Computed values

hydroxylated (101) surface of α-cristobalite SiO2, 4.9 OH nm⁻², all single silanols, reaction Ge-O-H* + HfCl4 → Ge-O-HfCl3* + HCl (next cycle's ligand exchange; following O-H* + GeCl4 → O-GeCl3* + HCl and then O-GeCl3* + H2O → O-GeCl2(OH)* + HCl and then O-GeCl2(OH)* + H2O → O-GeCl(OH)2* + HCl and then O-GeCl(OH)2* + H2O → O-Ge(OH)3* + HCl; the grafted Ge is bonded to one O of the surface), 1.63 nm² cell / rev-vdW-DF2//r²SCAN+rVV10 (remark: not checked against measurements) / E_ads before reaction (negative = bound): -1.18 eV / overall reaction energy, from separated reactants to separated products: -0.17 eV / reaction energy ΔE, separated reactants → separated products, at the most favorable site found: -0.44 eV / reaction energy to the adsorbed product state, referenced to the separated reactants, before desorption: -0.58 eV / E_des (product): 0.41 eV
InGaZnO4 (P2/m), Li on Zn's site next to a vacancy of In, with its cations ordered, in its lowest form at each charge / hybrid DFT (HSE06) (remark: the pair may not be bound; the supercell may bias an open shell's anisotropy; not checked against measurements) / change in defect formation energy at -1.5% volumetric strain under hydrostatic deformation, charge state -3, Fermi level at the VBM: -25 meV / change in defect formation energy at +1.5% volumetric strain under hydrostatic deformation, charge state -3, Fermi level at the VBM: 3 meV / strain-induced shift in formation energy under -2% in-plane biaxial strain on (001), q = -3, E_F = E_VBM: 59 meV / strain-induced shift in formation energy under +2% in-plane biaxial strain on (001), q = -3, E_F = E_VBM: -240 meV / ΔE^f (q = -3, E_F = E_v, σ ∥ [100], ε = -1%): 1 meV / ΔE^f (q = -3, E_F = E_v, σ ∥ [100], ε = +1%): -16 meV
amorphous HfO2 with 6.7×10¹⁴ OH/cm², reaction HfCpCl3 → Hf(C5H5)Cl2* + Cl* (HfCpCl3 = trichloro(cyclopentadienyl)hafnium), 1.19 nm² cell / r²SCAN+rVV10 (remark: this method missed its lab check on barriers; one patch of a glass that a learned potential made) / activation barrier from the adsorbed state: 0.69 eV / apparent activation energy relative to the separated reactants: -1.72 eV
otherwise H-passivated Si(110) surface, reaction Si3H8(g) → Si3H7* + H* (dissociative adsorption) at two bonded surface atoms (bare Si and bare Si), 1.25 nm² cell / rev-vdW-DF2//r²SCAN+rVV10 (remark: not checked against measurements) / adsorption energy E_ads of the reactant (negative = exothermic): -0.67 eV / relative energy of the product (non-interacting reactants taken as zero): -2.33 eV